Simulation summary

With r2SCAN+SOC, we obtain for ZrNbMo<sub>2</sub>Si<sub>2</sub> [Pmn2<sub>1</sub>] a density of electronic states g(E) within roughly 0.4 eV on either side of the Fermi level of 0.560 states/eV per atom.

With N12, we obtain for ScNi2Si3 [I4/mmm] (+2% uniaxial strain along [100]) a density of electronic states g(E) within roughly 0.4 eV on either side of the Fermi level of 0.490 states/eV per atom, a strain energy of 3.062 meV atom⁻¹ and a uniaxial stress (tension positive) of 3.601 GPa.

Calculations on C<sub>10</sub>H<sub>6</sub>F<sub>2</sub>AuI<sub>4</sub>N<sub>2</sub> [P-1] with rev-vdW-DF2 (remark: doubtful: the average over energy may be far from the value at the Fermi level itself, and can even change the other way) yield a density of electronic states g(E) within roughly 0.4 eV on either side of the Fermi level of 0.109 states/eV per atom.

With BEEF-vdW, we obtain for Pt<sub>2</sub>NiAgCo<sub>8</sub> [P2/m] (+1% uniaxial strain along [010]) a density of electronic states g(E) within roughly 0.4 eV on either side of the Fermi level of 1.068 states/eV per atom, a degree of spin polarisation around E<sub>F</sub> of -69.86 % and a maximum site-projected spin moment of 1.743 μB.

With GAM, we obtain for Ti<sub>2</sub>Pd<sub>2</sub>SiGe [P2<sub>1</sub>/m] (at 8 GPa) (remark: doubtful: the average over energy may be far from the value at the Fermi level itself, and can even change the other way) a density of electronic states g(E) within roughly 0.4 eV on either side of the Fermi level of 0.471 states/eV per atom.

Calculations on Fe<sub>2</sub>Co<sub>2</sub>Ni<sub>5</sub>Au<sub>3</sub> [Cm] with HSE yield a density of electronic states g(E) within roughly 0.4 eV on either side of the Fermi level of 0.295 states/eV per atom, a degree of spin polarisation around E<sub>F</sub> of -30.43 % and a maximum site-projected spin moment of 3.458 μB.

Calculations on NbPdSi [Pnma] (+2% uniaxial strain along [100], other dimensions held) with r²SCAN yield a density of electronic states g(E) within roughly 0.4 eV on either side of the Fermi level of 0.526 states/eV per atom, a strain energy of 5.418 meV atom⁻¹ and a uniaxial stress (tension positive) of 5.606 GPa.

Calculations on Sc<sub>2</sub>Rh<sub>4</sub>SnGe [P4/nmm] with DFT-LDA (remark: doubtful) yield a density of electronic states g(E) within roughly 0.4 eV on either side of the Fermi level of 0.349 states/eV per atom.

Calculations on Zr<sub>3</sub>VC<sub>2</sub>P<sub>2</sub> [P-3m1] with r²SCAN yield a density of electronic states g(E) within roughly 0.4 eV on either side of the Fermi level of 0.392 states/eV per atom.

With EV93, we obtain for Mn<sub>2</sub>CoPd<sub>9</sub> [P4/mmm] a density of electronic states g(E) within roughly 0.4 eV on either side of the Fermi level of 0.914 states/eV per atom, a degree of spin polarisation around E<sub>F</sub> of -23.92 % and a maximum site-projected spin moment of 3.917 μB.

With r²SCAN, we obtain for Zr4MoGa3 [I4/mcm] (at 8 GPa) a density of electronic states g(E) within roughly 0.4 eV on either side of the Fermi level of 0.826 states/eV per atom.

With r2SCAN+rVV10, we obtain for Co<sub>5</sub>Al<sub>6</sub> [Immm] (+1.6% uniaxial strain along [100]) a density of electronic states g(E) within roughly 0.4 eV on either side of the Fermi level of 0.398 states/eV per atom.

With DFT-LDA, we obtain for W<sub>3</sub>TiS<sub>8</sub> [P-6m2] a density of electronic states g(E) within roughly 0.4 eV on either side of the Fermi level of 0.152 states/eV per atom.

Calculations on In2AlP3 [Cmcm] with DFT-LDA yield a density of electronic states g(E) within roughly 0.4 eV on either side of the Fermi level of 0.437 states/eV per atom.

Calculations on Y3ScGa2Se6 [Cm] (+1.6% biaxial strain in the (100) plane, other dimensions held) with GGA-PBEsol yield a density of electronic states g(E) within roughly 0.4 eV on either side of the Fermi level of 0.484 states/eV per atom, a strain energy of 4.671 meV atom⁻¹ and an average in-plane stress (tensile positive) of 1.931 GPa.

Calculations on HfZr2Pt4Ge2Si2 [Immm] with GGA-PBEsol yield a density of electronic states g(E) within roughly 0.4 eV on either side of the Fermi level of 0.321 states/eV per atom, a VRH shear modulus G of 84.71 GPa, an E<sub>Hill</sub> of 221.8 GPa, a ν<sub>VRH</sub> of 0.309, a longitudinal wave speed c<sub>L</sub> in a polycrystal of 4.974 km/s and a polycrystalline transverse sound velocity of 2.614 km/s.

Calculations on MoFeGa [Imm2] (spins parallel) with r²SCAN yield a density of electronic states g(E) within roughly 0.4 eV on either side of the Fermi level of 0.653 states/eV per atom, a degree of spin polarisation around E<sub>F</sub> of -11.91 % and a maximum site-projected spin moment of 2.129 μB.

With BEEF-vdW, we obtain for CrV<sub>2</sub>CN<sub>2</sub> [Fmmm] (+1% biaxial strain in the (001) plane) a density of electronic states g(E) within roughly 0.4 eV on either side of the Fermi level of 0.714 states/eV per atom and a maximum site-projected spin moment of 1.578 μB.

Calculations on Sc<sub>6</sub>Bi<sub>2</sub>SbTe<sub>3</sub> [C2/m] with r2SCAN+SOC yield a density of electronic states g(E) within roughly 0.4 eV on either side of the Fermi level of 0.578 states/eV per atom.

With HSE, we obtain for Pt<sub>10</sub>GaPb [Pmmm] a density of electronic states g(E) within roughly 0.4 eV on either side of the Fermi level of 0.577 states/eV per atom.

With vdW-DF, we obtain for Ta2TiWCo8 [P-4m2] a density of electronic states g(E) within roughly 0.4 eV on either side of the Fermi level of 1.543 states/eV per atom, a degree of spin polarisation around E<sub>F</sub> of -15.18 % and a maximum site-projected spin moment of 0.543 μB.

Calculations on Ca2Co2Cu [Immm] (spins up-up-down) with HSE12s (remark: doubtful: the run may have ended in a false, metastable or unconverged electronic or spin state) yield a density of electronic states g(E) within roughly 0.4 eV on either side of the Fermi level of 0.436 states/eV per atom, a degree of spin polarisation around E<sub>F</sub> of 1.97 %, a maximum site-projected spin moment of 1.970 μB and a ΔE with respect to the parallel-spin start of -188.8 meV per Co atom.

Calculations on VMo<sub>2</sub>O<sub>8</sub> [C2/m] (on the lattice of TaMo2O8) with DFT-LDA yield a density of electronic states g(E) within roughly 0.4 eV on either side of the Fermi level of 0.311 states/eV per atom, a degree of spin polarisation around E<sub>F</sub> of 44.53 % and a maximum site-projected spin moment of 0.656 μB.

With optB88-vdW, we obtain for C24H12Cl4N4O2S8 [P-1] (at 2 GPa) a density of electronic states g(E) within roughly 0.4 eV on either side of the Fermi level of 0.072 states/eV per atom.